First-principles data

When an O atom (in C2H6O2Sb; bonded to H and Sb; accepting an H bond from O, donating an H bond to O) of the adsorbed product of the step O-Sb(OEt)2* + H2O → O-Sb(OH)(OEt)* + EtOH (earlier: Sb(OEt)3 binds at O-H and loses OEt as EtOH) on α-cristobalite SiO2(101) with 4.9 Q³ silanols/nm² (coverage 0.61 per nm²) is calculated with r2SCAN on r2SCAN+rVV10 geometries (remark: the product may have lower forms; less sure, as electrons probably drifted into a level that the hole pulls down), the Bader charge on core-ionised O, counting the hole's positive charge is -0.79 e and the change in adsorbate Bader electron population from the ground state to the core-hole state (overestimates electron transfer) is 0.17. When a pair made of a substitutional Sc impurity at the Hf site and the Cu interstitial in m-HfO2 (net spin 0 μB at charge +2 and 1 μB at charge +1) is calculated with r²SCAN, the ΔQ (+2/+1) is 1.85 amu^½ Å and the largest single-atom relaxation between charge states +2 and +1 is 0.10 Å.